Within rev-vdW-DF2, Hf2Al3 in Fdd2 is found to have a formation energy from the elements of -0.43 eV/atom.
An In atom (bonded to 6 O at 2.07 to 2.22 Å) in a-InGaO (In:Ga = 1:1) (non-defective cell, melt-quench realization 3) was studied in LAK on r2SCAN geometries (remark: such values missed their lab check, which had only other elements; a learned potential made the glass), where its ¹¹⁵In nuclear quadrupole coupling constant (C_Q) equals 159 MHz.
Within CCSD(T)//ωB97X-D3(BJ), the gas-phase dissociative electron attachment e⁻ + SiH2=NH → SiHNH + H⁻ (parent molecule: silanimine) (remark: not checked against measurements) is found to have a thermochemical threshold at 0 K of 2.70 eV.
A Zn atom (bonded to 3 O; to 4 O without the defect; 3.02 Å from the defect) at an O vacancy (charge +2; the missing O was bonded to 1 In, 1 Ga and 2 Zn; nearest metals In at 2.4 Å, Zn at 2.4 Å, Ga at 2.6 Å, Zn at 3.0 Å and Zn at 3.2 Å) in amorphous InGaZnO$_{4}$ quenched at 270 K/ps was studied in HSE06 on r2SCAN geometries (remark: such values missed their lab check; a learned potential made the glass), where its ⁶⁷Zn NQCC (C_Q) equals 52.7 MHz.
The etch step (*O)SiF3 + HF(g) + HF(g) → *OH + HF(g) + SiF4(g) (HF breaking the last Si-O back bond, with a second HF as the proton's relay; once the site has reacted with 2 HF) on OH-covered amorphous SiO$_{2}$ (4.1 nm⁻²) (bonded neighbors of one Si in the initial state: F (1.56 Å), F (1.57 Å), F (1.57 Å), O (1.60 Å), lateral cell area 1.45 nm²) was studied in RPBE//r2SCAN+rVV10 (remark: not checked against measurements; a better way to the gas may need less; one patch of a glass that a learned potential made; one site of one small amorphous model; the surface is metastable, as it has a lower form), where its desorption energy of the two gaseous products together equals 0.14 eV.
(001)-oriented polar orthorhombic Hf$_{0.5}$Zr$_{0.5}$O$_{2}$ (space group Pca2_1) between short-circuited titanium-terminated TiN(111) electrodes (8 cation planes across the film, ordered alloy, misfit taken up by straining the rock-salt TiN, abrupt single-domain approximation, P measured from cubic fluorite, 1/2 F inserted per terminal cation at the top interface, upward polarization) was studied in RPBE on r2SCAN+rVV10 geometries (remark: not checked against measurements; sensitive to spin; the reference film became distorted at an interface), where its electron barrier shift ΔΦ$_{e}$ at the upper interface (nonstoichiometric minus stoichiometric) equals 0.22 eV.
a supported Cu_4 cluster on bare α-MoO$_{3}$(010) (lowest-energy structure found, unreacted with the surface) was studied in rev-vdW-DF2 (remark: the same calculation in r2SCAN+rVV10 missed its lab check; may include a change of the surface itself), where its island binding energy per atom with respect to well-separated adatoms (> 0 if bound) equals 0.07 eV, its E_(N−1) + E$_{1}$ − E$_{N}$ (adsorbed clusters and isolated adatom) equals 0.60 eV, its energy per atom relative to the bulk metal equals 0.81 eV, its per-atom atomization energy of the supported cluster, to free atoms and the bare surface equals 2.78 eV and its splitting energy into 2-atom + 2-atom adsorbed clusters equals 0.00 eV.
a free-standing (011) slab of polar orthorhombic (Pca21) ZrO$_{2}$ with 6 cation layers (c as polar axis, positive polar surface functionalized with OH⁻ and negative one with H⁺, areal density 1 per 38 Å² each) was studied in one-shot HSE06 on r2SCAN+rVV10 orbitals and geometries (remark: this method missed its lab check; sensitive to the arrangement of H; the k-mesh can miss a band edge), where its ionization energy from the bulk VBM at the positive polar surface equals 7.97 eV and its depth of the bulk valence band maximum below the vacuum level of the negative polar face equals 6.94 eV.
GaN (directionally averaged) was studied in HSE06 (partly with r2SCAN force constants) + Boltzmann transport (3- and 4-phonon scattering) (remark: only informally compared with measurements), where its isotopically pure lattice thermal conductivity at 300 K equals 321 W m⁻¹ K⁻¹.
Within r2SCAN+rVV10 with HSE06 band edges, Bi incorporated on the Se sublattice ($\mathrm{Bi_{Se}}$) in 2H-Se$_{2}$W (remark: spin-orbit coupling matters here, and is left out; this method missed its lab check) is found to have a (1−/0) level relative to the valence band maximum of 0.32 eV and a (1−/0) level's depth below the conduction band minimum of 1.18 eV.
a rearranged surface-fluorinated wz-ZnO(10$\bar{1}$0) slab bearing F, with HF adsorbed at an areal density of 0.7 nm⁻² (A = 1.34 nm² per surface cell) was studied in r2SCAN+rVV10 (remark: a rebuilt layer, which a real surface needn't reach; from a provisional projection), where its average H–O ICOHP of added H bonded to 1 O equals -9.40 eV and its avg. H-O bond order from ICOBI, added H on 1 O equals 0.80.
Within GGA-PBEsol, the band of the bend of SiH bonded to three Si (2 modes per cell) at the reacting site before the step Si-H* + SiMe3(NMe2) → Si-SiMe3* + HNMe2 on H/Si(100)-(2×1) at 1 ML coverage (one H on each dimerized Si) (A$_{cell}$ = 1.2 nm²) is found to have an intensity-weighted harmonic frequency ΣI_iω_i/ΣI_i of 582 1/cm.
A Zn atom (neighbours O at 1.87, 1.87 and 1.89 Å; nearest metal Zn at 3.10 Å; 2.71 Å from the defect) at an O vacancy (charge +2; the missing O was bonded to 1 In and 3 Zn; nearest metals Zn at 2.0 Å, Zn at 2.3 Å, In at 2.6 Å, Zn at 2.7 Å and Zn at 3.3 Å) in a-InZnO (In:Zn = 1:3) was studied in r²SCAN (remark: such values missed their lab check; a learned potential made the glass), where its ⁶⁷Zn NQCC (C_Q) equals 57.3 MHz and its asymmetry parameter η of the electric field gradient tensor equals 0.04.
The reaction [C4H10O3P]* + Ru(tmm)(CO)3 → [C4H10O3P]Ru(tmm)(CO)2* + CO (Ru(tmm)(CO)3 = tricarbonyl(trimethylenemethane)ruthenium) at a full inhibitor layer of butylphosphonic acid (bound by BuPO3H2 → PC4H10O3* + ½ H2; 5.9 per nm²) on clean Mo(110) surface (surface cell area 1.54 nm², p = 10 Pa) was studied in transition-state theory on optB88-vdW//r2SCAN+rVV10 (remark: not checked against measurements; from a constrained structure, not a true saddle; with estimated vibrations), where its activation energy of the reaction from the adsorbed state, from the local Arrhenius slope at 250 °C equals 7.23 eV, its log10(k/s⁻¹) from the adsorbed state at 250 °C equals -58.9 and its log10 of the reaction probability at 250 °C equals -73.3.
A vacancy–W defect pair ($\mathrm{V_{In}}$–$\mathrm{W_{In}}$) in bixbyite In$_{2}$O$_{3}$ in Ia$\bar{3}$ (ground-state structure at each charge state q) was studied in r²SCAN (remark: not checked against measurements), where its lowest principal elastic dipole moment at charge 0 (positive sign: defect expands the lattice) equals -3.7 eV, its intermediate eigenvalue of the elastic dipole tensor in charge state 0 (positive for lattice expansion) equals -0.3 eV and its largest principal value of the elastic dipole tensor in charge state 0 (positive for lattice expansion) equals 1.8 eV.
a Si dangling bond (backed by two Si and one Ge) with added OH near the interface of HfO2/SiO2 on Si0.75Ge0.25(001) strained to Si (0.5 Å into the Si0.75Ge0.25 from interface 1, the upper (001) face of Si0.75Ge0.25 against SiO2) was studied in HISS (remark: one site in one model; the site was built around H, so may be tight; a lower structure may be missing; not checked against measurements), where its passivation reaction energy (negative if exothermic) exchanging atoms with O2 molecules and H2 molecules (Fermi level at mid-gap of Si0.75Ge0.25) equals -4.51 eV and its passivation reaction energy (negative if exothermic) from H2O, releasing 1/2 H2 (Fermi level at mid-gap of Si0.75Ge0.25) equals -1.76 eV.